NaHg2AlS4 in I-42m was studied in DFT (PBEsol), where its electron effective mass m* equals 0.15 m0.

α-CF4 in C2/c was studied in r2SCAN+D3(BJ), where its electron effective mass m* equals 0.66 m0.

Cu4Zn2SiGeS8 in C2 (+1% uniaxial strain along [010]) was studied in DFT (PBEsol), where its electron effective mass m* equals 0.19 m0.

S$_2$Si in C2/m, No. 12 was studied in DFT (PBEsol) (remark: doubtful), where its electron effective mass m* equals 0.39 m0.

Within DFT (PBEsol), In2Al3As3Sb2 in Imm2 (+1.5% biaxial strain in the (001) plane) is found to have an electron effective mass m* of 0.04 m0.

Within DFT-LDA, InSbTeZn in R3m, No. 160 (remark: doubtful: the gap is so narrow that the bands may be inverted) is found to have an electron effective mass m* of 0.03 m0.

Ag$_2$AlS$_4$Tl in I$\bar{4}$, No. 82 was studied in OFR2, where its electron effective mass m* equals 0.13 m0.

Within rev-vdW-DF2, Ga4TeSe3 in Cm is found to have an electron effective mass m* of 0.10 m0.

Mg$_3$Pb$_4$S$_3$Se$_4$ in R3m, No. 160 (shear strain of +1.12% between the [11$\bar{2}$0] and [0001] directions) was studied in DFT (PBEsol) (remark: doubtful: the gap is so narrow that the bands may be inverted), where its electron effective mass m* equals 0.28 m0.

C$_{10}$H$_{11}$NTe in P$\bar{1}$, No. 2 (at 1 GPa) was studied in r2SCAN+D3(BJ), where its electron effective mass m* equals 1.87 m0.

CuPSe$_2$Y$_2$ in I$\bar{4}$m2, No. 119 was studied in r2SCAN meta-GGA, where its electron effective mass m* equals 1.05 m0.

C$_4$H$_{10}$N$_2$O$_2$ in Pnma, No. 62 (+1.6% (100) biaxial strain) was studied in PBEsol+D3(BJ), where its electron effective mass m* equals 2.34 m0.

O$_4$PSc in P6$_2$22, No. 180 was studied in DFT (PBEsol) (remark: doubtful), where its electron effective mass m* equals 3.03 m0.

C$_8$H$_8$N$_2$O$_2$ in C2/c, No. 15 (at 1.5 GPa) was studied in r2SCAN+D4, where its electron effective mass m* equals 1.72 m0.

Within GLLB-SC, MgScAlTe4 in I-4 (-1% uniaxial strain along [110]) is found to have an electron effective mass m* of 0.56 m0.

Within rVV10, C$_2$H$_{16}$B$_9$N in P2$_1$, No. 4 (remark: doubtful) is found to have an electron effective mass m* of 2.00 m0.

Within rVV10, CsRhS2 in R3m is found to have an electron effective mass m* of 0.51 m0.

Within mTASK, O$_6$SnSrTe in P312, No. 149 is found to have an electron effective mass m* of 0.60 m0.

Al$_3$AsP$_2$ in P3m1, No. 156 was studied in DFT-LDA, where its electron effective mass m* equals 0.31 m0.

C17H10N5O8Te4 in P-1 was studied in r2SCAN+D3(BJ), where its electron effective mass m* equals 3.11 m0.

face-centered cubic Ar (at 4.5 GPa) was studied in r2SCAN+D3(BJ), where its electron effective mass m* equals 0.47 m0. When Ar (solid, Fm-3m) at ambient pressure is measured, the electron mass is 0.45 m_e (from Wannier series of methyl iodide impurity, impurity absorption spectra).

Within r2SCAN meta-GGA, MgHgZn2Te4 in Amm2 is found to have an electron effective mass m* of 0.08 m0.

Within HSE06 hybrid DFT, B$_2$GeMgO$_6$ in R$\bar{3}$, No. 148 (shear strain of +3% between the [1$\bar{1}$00] and [0001] directions) is found to have an electron effective mass m* of 1.02 m0.

Within r2SCAN+D3(BJ), HSScSe in Cmc2$_1$, No. 36 (+1% (010) biaxial strain) is found to have an electron effective mass m* of 1.02 m0.